Simulation summary

| formula | space group | case | method | remark | result |
|---|---|---|---|---|---|
| Sn2PbSe3 | Immm, No. 71 | +1.5% (001) biaxial strain | r2SCANh | - | energy relative to the unstrained cell 5.113 meV/atom; mean in-plane stress, positive in tension 1.814 GPa |
| InAgSe2 | P4_2/m, No. 84 | -1% uniaxial strain parallel to [100] | DFT-PBEsol | - | energy relative to the unstrained cell 0.103 meV/atom; uniaxial stress, positive in tension -0.082 GPa |
| TiSi3NbC5 | P3m1, No. 156 | +1% uniaxial strain parallel to [0001] | CHGNet 0.3.0 (machine-learned potential) | - | energy relative to the unstrained cell 0.498 meV/atom; uniaxial stress, positive in tension 1.353 GPa |
| Hf4SnS7Se3 | P3m1 | +0.8% uniaxial strain along [11-20] | rev-vdW-DF2 | - | energy relative to the unstrained cell 0.520 meV/atom; uniaxial stress, positive in tension 0.972 GPa |
| corundum-type V2O3 | - | +1% (11-20) biaxial strain | MACE-MPA-0 (machine-learned potential) | - | energy relative to the unstrained cell 1.565 meV/atom; mean in-plane stress, positive in tension 2.379 GPa |
| Fe3VTa2 | R-3m, No. 166 | +4.5% biaxial strain parallel to (0001), zero out-of-plane strain | DFT (LDA) | doubtful | energy relative to the unstrained cell 89.29 meV/atom; mean in-plane stress, positive in tension 22.84 GPa |
| Mg2Cu3SbO6 | R-3c | -2.4% biaxial strain in the (10-10) plane, other dimensions held | DFT-PBEsol | - | energy relative to the unstrained cell 19.38 meV/atom; mean in-plane stress, positive in tension -10.47 GPa |
| Ti3Te4 | R-3, No. 148 | +2% biaxial strain parallel to (0001), zero out-of-plane strain | DFT-PBEsol | - | energy relative to the unstrained cell 4.107 meV/atom; mean in-plane stress, positive in tension 1.173 GPa |
| brownmillerite Sr2In2O5 | Ima2 | +1.6% biaxial strain in the (100) plane, other dimensions held | DFT-PBEsol | - | energy relative to the unstrained cell 5.311 meV/atom; mean in-plane stress, positive in tension 3.611 GPa |
| Ni5Co | P2/m, No. 10 | +1.5% (100) biaxial strain | MEAM (force field) | - | energy relative to the unstrained cell 5.360 meV/atom; mean in-plane stress, positive in tension 5.111 GPa |
| Hg2Cu4SiGeS4Se4 | P1, No. 1 | -2.4% biaxial strain parallel to (010), zero out-of-plane strain | DFT-r2SCAN | doubtful: two programs disagree under PBEsol | energy relative to the unstrained cell 14.01 meV/atom |
| Sc2GeO5 | C2/c | +2% uniaxial strain along [010] | rigid-ion Morse (force field) | - | energy relative to the unstrained cell 2.892 meV/atom; uniaxial stress, positive in tension 3.618 GPa |
| Al4Cu4NiCo | Cm, No. 8 | -1% uniaxial strain parallel to [001] | PET-OMat-S (machine-learned potential) | - | energy relative to the unstrained cell 0.410 meV/atom; uniaxial stress, positive in tension -0.982 GPa |
| SiO2 | I4_1/amd, No. 141 | -1% uniaxial strain parallel to [100] | DFT-r2SCAN | - | energy relative to the unstrained cell 0.773 meV/atom; uniaxial stress, positive in tension -1.236 GPa |
| SnGe2C3Si2 | P1, No. 1 | +1.2% (001) biaxial strain | DFT-PBEsol | - | energy relative to the unstrained cell 2.982 meV/atom; mean in-plane stress, positive in tension 2.853 GPa |
| wurtzite BeO | - | strained +1.8% in shear between [11-20] and [1-100] | DFT-r2SCAN | - | energy relative to the unstrained cell 1.154 meV/atom; shear stress 2.984 GPa |